W2Fe6C(120) surface (space group Pmmm, No. 47) by DFT (r2SCAN) -> electron work function 4.35 eV
Pb5O4 (space group P4/n) by r2SCAN+rVV10 -> density 9.51 g/cm3, E_hull (compound itself excluded from the hull) 136 meV per atom, cohesive energy (E_coh) 3.98 eV per atom, total DOS at the Fermi energy 0.04 per eV per atom
Nb2Fe (space group I4/mmm), double counting: fixed, bands: r2scan, kelvin: 600 by r2SCAN+DMFT at 600 K with a fixed double counting, paramagnetic -> band gap of the paramagnetic state from DMFT 0.0 eV, largest long-lived local moment of the paramagnet along a single axis from dynamical mean-field theory 0.60 μB, highest DMFT-calculated instantaneous local moment along the quantization axis 1.81 μB
In6IrO12 (space group R-3, No. 148) by DFT (r2SCAN) -> stabilisation energy of spiral magnetic order with respect to the lowest-energy collinear order 0.0 meV per magnetic atom, portion of the energy cost of twisting the magnetic order offset by frustrated couplings 70 %, angle away from parallel or antiparallel alignment for the spiral's nearest rotating spins 0.00 deg, twist rate of the spin spiral 0 ° per nm
RuIrO5 (space group Cmc2_1, No. 36) by r2SCAN+rVV10 -> net spin moment 0.00 μB per atom
CuCoSe2 (space group Cm) by DFT (r2SCAN) -> density 5.70 g/cm3, E_hull (compound itself excluded from the hull) 79 meV per atom, cohesive energy (E_coh) 3.66 eV per atom, total DOS at the Fermi energy 0.72 per eV per atom
ScCoPdIn (space group P4/nmm, No. 129), double counting: fixed, bands: pbesol, kelvin: 300 by PBEsol+DMFT at 300 K with a fixed double counting -> share of the density of states projected onto magnetic ions at the poorer gap edge in dynamical mean-field theory (0 if there is no gap or a wide band sets it) 0.00 %
Ta2IrSi(110) surface (space group P4_2/n, No. 86) by DFT (r2SCAN) -> electron work function 4.20 eV
Na2Hg2O2(O2) (space group P-1, No. 2) by hybrid DFT (HSE06) -> calculated min. direct gap 1.61 eV
LiBaInP2 (space group Pmc2_1, No. 26) by HSEsol -> net spin moment 0.00 μB per atom
Sc3InO6 (space group Ia-3) by DFT (r2SCAN) -> average volume per atom 12.2 A^3/atom
PtWCl6 (space group C2/m, No. 12) by r2SCAN+rVV10 -> average volume per atom 24.2 A^3/atom
BiAuHfTe4 (space group P-3m1, No. 164) by r2SCAN+rVV10 -> net spin moment 0.00 μB per atom
MgCo8Ru3 (space group P-3m1, No. 164) by DFT (r2SCAN) -> average volume per atom 12.2 A^3/atom
Nb4Fe2Ge (space group P6/mmm, No. 191) by DFT (PBEsol) -> largest local moment 1.11 μB, magnetization 0.00 T, magnitude of the spin polarization at the Fermi level 0.00 %, energy by which FM order is favored over the best competing order -5 meV per magnetic atom
AuNbSe4 (space group C2/m, No. 12) by r2SCAN+rVV10 -> average volume per atom 23.2 A^3/atom
K2HgSn (space group Cmcm, No. 63) by r2SCAN+rVV10 -> ΔEf -0.32 eV per atom
Na2MgF4 (space group I4/mmm) by hybrid DFT (HSE06) -> calculated band-gap energy 8.23 eV
Rh2Sn6Ge (space group P-3m1, No. 164), no spin by DFT (r2SCAN) -> ΔEf -0.22 eV per atom
Cs2RbK6P3 (space group Pmmn), (011) surface by DFT (r2SCAN) -> valence band maximum below the vacuum level 1.75 eV
RuCu3Si3 (space group C2/m) by DFT (r2SCAN) -> ΔEf -0.20 eV per atom
Ir2MoO7 (space group P42/mmc) by r2SCAN+rVV10 -> net spin moment 0.00 μB per atom
CaGa2WTe6 (space group P1, No. 1) by DFT (r2SCAN) -> density 5.45 g/cm3, E_hull (compound itself excluded from the hull) 73 meV per atom, cohesive energy (E_coh) 3.49 eV per atom, total DOS at the Fermi energy 0.08 per eV per atom
ThCr2Ge2(001) surface (space group I4/mmm, No. 139) by DFT (PBEsol) -> surface energy 1.87 J m⁻²
Cu2Be (space group Fm-3m, No. 225) by DFT (r2SCAN) -> shear modulus 52 GPa, Young's modulus (Y) 140 GPa
ZrSiO4 (space group I41/amd), (310) surface by DFT (r2SCAN) -> surface energy 1.30 J m⁻²
Tl4O(CO3) (space group P-1, No. 2) by DFT (r2SCAN) -> ΔEf -0.98 eV per atom
Ni3NbO6 (space group P-1) by r2SCAN+U -> average volume per atom 10.3 A^3/atom
VSi2O6 (space group C2/c) by hybrid DFT (HSE06) -> calculated band-gap energy 2.97 eV
Y4B3 (space group I4/mmm) by DFT (r2SCAN) -> density 4.31 g/cm3, E_hull (compound itself excluded from the hull) 112 meV per atom, cohesive energy (E_coh) 5.30 eV per atom, total DOS at the Fermi energy 0.67 per eV per atom
CuMgCrTe3 (space group C2/m, No. 12) by r2SCAN+rVV10 -> ΔEf -0.45 eV per atom
AgAlO2(110) surface (space group I-42d, No. 122) by DFT (r2SCAN) -> surface energy 1.53 J m⁻²